Simulation summary

GeSi2O6 in C222 (+0.8% uniaxial strain along [100]) was studied in rigid-ion Morse (force field), where its energy relative to the unstrained structure equals 0.352 meV per atom and its uniaxial tensile stress (negative in compression) equals 0.953 GPa. Within rigid-ion Morse (force field), monoclinic ordered Sn0.25Si0.75O2 in No. 5 (+2% biaxial strain in the (001) plane, other dimensions held) is found to have an energy relative to the unstrained structure of 1.203 meV per atom and a direction-averaged in-plane stress σip (positive for tension) of 0.628 GPa.